First-principles data

ordered CdTe$_{0.5}$Se$_{0.5}$ (space group #21), neutral Te monovacancy (V$_{Te}$), 32-atom supercell under -3.6% (110) biaxial strain ({100} of the parent cubic lattice), pure-element chemical potentials by PET-MAD-S 1.6 (machine-learned potential) => defect formation energy 2.6 eV
ordered Mg$_{0.5}$Cd$_{0.5}$S (space group #123), S-site P (P$_{S}$) (next to 2 Cd and 4 Mg), 1 out of 16 by DFT-PBEsol (remark: doubtful) => net spin moment of the cell 0.271 μB, largest spin moment on one atom 0.042 μB
chalcopyrite ZnSiAs$_2$ (space group #122) by DFT-PBE => shear modulus (Hill average) 42.30 GPa, Young's modulus (Hill average) 104.9 GPa, elastic constant C11 107.4 GPa, elastic constant C12 46.02 GPa, elastic constant C13 48.89 GPa, elastic constant C33 104.4 GPa
ordered Sn$_{0.25}$Ge$_{0.125}$Si$_{0.625}$ (space group #8) by DFT-PBEsol => volume 24 Å³/atom